DFT results

According to PET-MAD-S 1.6 (machine-learned potential), cubic spinel SiGe2N4 has an energy of mixing ΔE_mix (reference states: Ge3N4 and Si3N4, both in space group Fd-3m) of 65.16 meV atom⁻¹.